First-principles data

PtNi<sub>3</sub>Ga<sub>4</sub> in Cmmm, orthorhombic by SevenNet-0 (machine-learned potential) (remark: doubtful: it relaxed to a cell whose proportions differ from the given one's by over 8%) → lowest optical phonon at the zone centre (negative if imaginary) 41.38 cm⁻¹
tin dioxide in P3<sub>1</sub>21, trigonal by PBEsol → lowest optical phonon at the zone centre (negative if imaginary) 96.36 cm⁻¹, mean electronic relative permittivity 3.956, long-wavelength refractive index (mean over directions) 1.989 [measured: SnO2 (P42/mnm): electronic permittivity 4.1 (approximate value); SnO2 (tetragonal, P42/mnm): refractive index 1.997 (293 K)]
LiAg5Sn2 in Pm by PET-MAD-S 1.6 (machine-learned potential) → lowest optical phonon at the zone centre (negative if imaginary) 63.00 cm⁻¹
BiScH<sub>6</sub> in Fm-3m, cubic by PBEsol → lowest optical phonon at the zone centre (negative if imaginary) -94.66 cm⁻¹
PtPdSi in F-43m, cubic by SevenNet-l3i5 (machine-learned potential) → lowest optical phonon at the zone centre (negative if imaginary) 151.7 cm⁻¹
InGaS<sub>3</sub> in P6<sub>3</sub>/mmc, hexagonal by PET-MAD-S 1.6 (machine-learned potential) → lowest optical phonon at the zone centre (negative if imaginary) -142.7 cm⁻¹
TiSiO4 in C2 by rigid-ion Morse (force field) → lowest optical phonon at the zone centre (negative if imaginary) 13.69 cm⁻¹
La<sub>2</sub>Pd<sub>2</sub>GaAs in Imm2, orthorhombic by SevenNet-0 (machine-learned potential) → lowest optical phonon at the zone centre (negative if imaginary) 33.21 cm⁻¹
Hf<sub>2</sub>CSi in R-3m, rhombohedral by PBE → lowest optical phonon at the zone centre (negative if imaginary) 112.8 cm⁻¹
MgZnO2 in P3m1, +1% biaxial strain in the (0001) plane by PET-OMat-S (machine-learned potential) → lowest optical phonon at the zone centre (negative if imaginary) 135.3 cm⁻¹
ordered AlAs<sub>0.75</sub>Sb<sub>0.25</sub> in Amm2, orthorhombic by PET-OMat-S (machine-learned potential) → lowest optical phonon at the zone centre (negative if imaginary) 51.86 cm⁻¹
tantalum nitride in P6<sub>3</sub>mc, hexagonal by PET-MAD-S 1.6 (machine-learned potential) → lowest optical phonon at the zone centre (negative if imaginary) 110.5 cm⁻¹
cubic magnesium stannide by PET-OMAD-S (machine-learned potential) → lowest optical phonon at the zone centre (negative if imaginary) 185.7 cm⁻¹
boron nitride, 2D slab, -1.2% uniaxial strain along the shortest lattice vector by PET-MAD-S 1.6 (machine-learned potential) → lowest optical phonon at the zone centre (negative if imaginary) 694.9 cm⁻¹
dhcp aluminum in P6<sub>3</sub>/mmc, hexagonal by PBE → lowest optical phonon at the zone centre (negative if imaginary) 80.21 cm⁻¹
ordered In<sub>0.25</sub>Ga<sub>0.25</sub>Al<sub>0.5</sub>N in P3m1, trigonal by PBE → lowest optical phonon at the zone centre (negative if imaginary) 82.85 cm⁻¹
Ta<sub>3</sub>W<sub>2</sub>Al<sub>5</sub> in P4/mmm, tetragonal by MACE-MPA-0 (machine-learned potential) → lowest optical phonon at the zone centre (negative if imaginary) 40.01 cm⁻¹
3R-tungsten diselenide by GFN1-xTB (tight binding) → lowest optical phonon at the zone centre (negative if imaginary) 182.2 cm⁻¹
Ti<sub>2</sub>NbVN<sub>4</sub> in C2/m, monoclinic by GFN1-xTB (tight binding) → lowest optical phonon at the zone centre (negative if imaginary) -77.17 cm⁻¹
InGaS2 in R3m, -2% biaxial strain in the (0001) plane by PBE+D3(BJ) → lowest optical phonon at the zone centre (negative if imaginary) 55.72 cm⁻¹
B<sub>2</sub>AsSb in P-4m2, tetragonal, under biaxial strain of +2% in the (001) plane, other dimensions fixed by PBE → lowest optical phonon at the zone centre (negative if imaginary) 155.8 cm⁻¹
CoNi<sub>3</sub>Ge<sub>2</sub>Si<sub>2</sub> in P4mm, tetragonal by SevenNet-0 (machine-learned potential) → lowest optical phonon at the zone centre (negative if imaginary) -35.12 cm⁻¹
GaScO<sub>3</sub> in R3c, rhombohedral by PBEsol → lowest optical phonon at the zone centre (negative if imaginary) 169.8 cm⁻¹, mean electronic relative permittivity 4.671, long-wavelength refractive index (mean over directions) 2.161, birefringence (extraordinary less ordinary index) -0.052
β-gallium(II) sulfide, +1.5% (0001) biaxial strain by PBEsol+D3(BJ) → lowest optical phonon at the zone centre (negative if imaginary) 28.53 cm⁻¹
Ni2AlGe in Fm-3m, on the lattice of Ni2MnGe by PBE → lowest optical phonon at the zone centre (negative if imaginary) 129.7 cm⁻¹
SiZrO<sub>4</sub> in I-4m2, tetragonal, under biaxial strain of -3.6% in the (001) plane, other dimensions fixed by SevenNet-l3i5 (machine-learned potential) → lowest optical phonon at the zone centre (negative if imaginary) 100.5 cm⁻¹
rutile titanium dioxide by PBEsol (remark: doubtful) → lowest optical phonon at the zone centre (negative if imaginary) 84.01 cm⁻¹
magnesium iodide, 2D slab, -1.6% in-plane uniaxial strain perpendicular to the shortest lattice vector by PBEsol → lowest optical phonon at the zone centre (negative if imaginary) 62.42 cm⁻¹
ordered K<sub>0.5</sub>Na<sub>0.5</sub>I in R-3m, rhombohedral, +3% (0001) biaxial strain by PBEsol → lowest optical phonon at the zone centre (negative if imaginary) 50.42 cm⁻¹
VAl in P4/mmm, tetragonal, lattice parameters set to TiAl values by SevenNet-l3i5 (machine-learned potential) → lowest optical phonon at the zone centre (negative if imaginary) 209.3 cm⁻¹
Pb2Zn3S4Se in R3m by PET-OMAD-S (machine-learned potential) → lowest optical phonon at the zone centre (negative if imaginary) -25.82 cm⁻¹
SrSeS in Cc, monoclinic, lattice parameters set to BaSeS values by LDA → lowest optical phonon at the zone centre (negative if imaginary) 51.86 cm⁻¹